Computed values

At the r2SCAN+rVV10 level, monoclinic CsScGeS₄ [P2₁/m, monoclinic] shows a mean Bader basin volume (Cs) of 37.7 Å³, a mean Bader basin volume (Sc) of 10.8 Å³, a mean Bader basin volume (Ge) of 11.8 Å³ and a mean Bader basin volume (S) of 30.1 Å³.
At the DFT-r2SCAN level, cubic PdCu₂Ag [Fm-3m, cubic] shows a mean Bader basin volume (Pd) of 16.4 Å³, a mean Bader basin volume (Cu) of 11.5 Å³ and a mean Bader basin volume (Ag) of 15.5 Å³.
According to DFT-r2SCAN, hexagonal Cr₄ZnC₂As [P-6m2, hexagonal] has a field gradient Vzz (Zn) of -11.5 ×10²¹ V/m², a field gradient's asymmetry (Zn) of 0.00, a quadrupole coupling size (Zn) of 34.0 MHz, a highest NQR line (Zn) of 10.2 MHz, a field gradient Vzz (C) of 0.17 ×10²¹ V/m² and a field gradient's asymmetry (C) of 0.00.
According to DFT-r2SCAN, La14AlBi [P4/mmm] has a calculated band gap with spin-orbit coupling of 0.00 eV.
According to DFT-r2SCAN, delta′-Ti2N [I41/amd] has an elastic constant (C11) of 401 GPa, an elastic constant (C12) of 135 GPa, an elastic constant (C13) of 92.0 GPa, an elastic constant (C33) of 316 GPa, an elastic constant (C44) of 122 GPa and an elastic constant (C66) of 76.3 GPa.
At the DFT-r2SCAN level, monoclinic Zn₂AsPO₇ [Cm, monoclinic] shows an electrons per atom (filled shells, P 3p) of 1.1, a band centre from the valence band top (filled shells, P 3p) of -5.52 eV, an electrons per atom (filled shells, O 2p) of 5.1 and a band centre from the valence band top (filled shells, O 2p) of -3.28 eV.
According to DFT-r2SCAN, tetragonal K₂AlH₄F [P4/mmm, tetragonal] has a volume of 15.9 Å³/atom.
According to r2SCAN+rVV10, orthorhombic Na₅AsS₄Cl₂ [Amm2, orthorhombic] has a hole mass (along b) of 0.85 m_e, a hole mass (along c) of 2.5 m_e and a hole mass (along a) of 26 m_e.
At the DFT-r2SCAN level, monoclinic In₁₅SnO₂₄ [C2, monoclinic] shows a mean Bader charge (In) of 1.93 e, a mean Bader charge (Sn) of 2.47 e and a mean Bader charge (O) of -1.31 e.
According to r2SCAN+U, tetragonal Rb₂CoF₄ [I4/mmm, tetragonal] has an electrons per atom (filled shells, Rb 4p) of 6.0, a band centre from the valence band top (filled shells, Rb 4p) of -9.19 eV, an electrons per atom (filled shells, Co 3d) of 7.1, a band centre from the valence band top (filled shells, Co 3d) of -2.16 eV, an electrons per atom (filled shells, F 2p) of 5.8 and a band centre from the valence band top (filled shells, F 2p) of -3.31 eV.
At the DFT-r2SCAN level, triclinic C₂₀H₁₅NO₃ [P-1, triclinic] shows a r2SCAN gap without the coupling of 2.14 eV.
According to DFT-r2SCAN, tetragonal Sc₄Ge₂C [I4/mmm, tetragonal] has a mean Bader basin volume (Sc) of 11.5 Å³, a mean Bader basin volume (Ge) of 35.6 Å³ and a mean Bader basin volume (C) of 15.6 Å³.
According to DFT-HSE06, trigonal Gd₂SnI₂ [P-3m1, trigonal] has a calculated least direct gap of 0.71 eV.
At the DFT-HSE06 level, tetragonal LaCo₂GeP [I4mm, tetragonal] shows a calculated band gap of 0.00 eV.
According to r2SCAN+U, Na2CuP2O7 [P21/c] has a magnetisation of 0.077 T.
According to DFT-r2SCAN, ruthenium-99 Mössbauer spectra of orthorhombic LaRu₂Al₁₀ [Cmcm, orthorhombic] has an isomer shift against Ru metal (Ru) of -0.35 mm/s, a quadrupole coupling (Ru) of 0.21 mm/s, a field gradient Vzz (Ru) of 2.75 ×10²¹ V/m² and a field gradient's asymmetry (Ru) of 0.48.